Simulation summary

Bi$_{2}$WO$_{6}$ (space group C2/m) | hybrid DFT (HSE06) | birefringence at 248 nm on HSE06's bands 0.245 | refractive index at 248 nm on HSE06's bands 3.20
KBiO$_{2}$ (space group C2/c) | hybrid DFT (HSE06) | birefringence at 248 nm on HSE06's bands 0.708 | refractive index at 248 nm on HSE06's bands 2.43
Ag2CdSiO4 (space group I-4) | hybrid DFT (HSE06) | birefringence at 248 nm on HSE06's bands 0.049 | refractive index at 248 nm on HSE06's bands 2.17
epsilon-Bi$_{2}$O$_{3}$ | hybrid DFT (HSE06) | birefringence at 248 nm on HSE06's bands 0.237 | refractive index at 248 nm on HSE06's bands 2.77
CuInGeSe4 (space group I-4) | hybrid DFT (HSE06) | birefringence at 248 nm on HSE06's bands 0.229 | refractive index at 248 nm on HSE06's bands 3.03
AgCd$_{2}$InSe$_{4}$ (space group I$\bar{4}$2m) | hybrid DFT (HSE06) | birefringence at 248 nm on HSE06's bands 0.166 | refractive index at 248 nm on HSE06's bands 2.68
Ag$_{2}$HgSiTe$_{4}$ (space group I$\bar{4}$2m) | hybrid DFT (HSE06) | birefringence at 248 nm on HSE06's bands 0.052 | refractive index at 248 nm on HSE06's bands 2.33
AgCuHgSiS$_{4}$ (space group I$\bar{4}$) | hybrid DFT (HSE06) | birefringence at 248 nm on HSE06's bands 0.325 | refractive index at 248 nm on HSE06's bands 2.95
Ga$_{2}$SnTe (space group I$\bar{4}$2d) | hybrid DFT (HSE06) | birefringence at 248 nm on HSE06's bands 0.110 | refractive index at 248 nm on HSE06's bands 2.14
In$_{2}$Te$_{2}$Se (space group Cc) | hybrid DFT (HSE06) | birefringence at 248 nm on HSE06's bands 0.327 | refractive index at 248 nm on HSE06's bands 2.73
NaZn$_{2}$InTe$_{4}$ (space group I$\bar{4}$2m) | hybrid DFT (HSE06) | birefringence at 248 nm on HSE06's bands 0.351 | refractive index at 248 nm on HSE06's bands 2.79
CuPt-ordered GaAlAs$_{2}$ (space group R3m) | hybrid DFT (HSE06) | birefringence at 248 nm on HSE06's bands 0.190 | refractive index at 248 nm on HSE06's bands 3.93